First-principles data

[PET-OMat-S (machine-learned potential)] ordered Cs0.5Rb0.5NaSe (P4mm, tetragonal), neutral Rb monovacancy (V(Rb)), 24-site supercell, all Δμ = 0 relative to the elemental phases: formation energy = 1.90 eV
[r²SCAN] Hf2V3Rh (R-3m, rhombohedral), neutral Rh-on-vanadium antisite (Rh(V)), 24-site supercell, all Δμ = 0 relative to the elemental phases: formation energy = -1.08 eV